Simulation summary

| formula | symmetry | case | method | result |
|---|---|---|---|---|
| WTe2 | - | Nb substituting for W in a sheet, 25% Nb | DFT-PBE | density of states within about 0.4 eV of the Fermi level 0.294 states/eV per atom |
| Cs3TaO8 | I-42m | Cl substituting for O (site 1 of 2), 1 in 16 | SevenNet-0 (machine-learned potential) | substitution energy -0.72 eV |